First-principles data

* InGaZnO4 in the amorphous state, O atom (bonded to 2 In and 2 Ga; 3.09 Å from the defect) at an O vacancy holding one H (charge +1; as H on metal; the missing O was bonded to 3 In and 1 Zn; nearest metals In at 2.1 Å, In at 2.3 Å, In at 2.4 Å, Zn at 2.4 Å and Zn at 3.0 Å): LAK on r2SCAN geometries (remark: such values missed their lab check; a learned potential made the glass; the sign means little, as η is near 1) quadrupole coupling C_Q of ¹⁷O 1.71 MHz